Calculated properties

Within MPB, on r2SCAN+rVV10 with the gap of HSE06, Ta2Mo2O11 (space group R-3m) is found to have a minimum pitch between two waveguides at 450 nm of 688 nm.
Within MPB, on r2SCAN+rVV10 with the gap of HSE06, zircon-type TaBO4 is found to have a minimum pitch between two waveguides at 450 nm of 699 nm.
Sr5Nb4O15 (space group P-3m1) (gap: own, wavelength: 450, height: 90) was studied in MPB, on r2SCAN, where its minimum pitch between two waveguides at 450 nm equals 583 nm.
Within MPB, on r2SCAN with the gap of HSE06, Ba3ZnTa2O9 (space group P-3m1) is found to have a minimum pitch between two waveguides at 450 nm of 732 nm.
CsSnS3 (space group P-1) was studied in MPB, on r2SCAN with the gap of HSE06, where its minimum pitch between two waveguides at 450 nm equals 563 nm.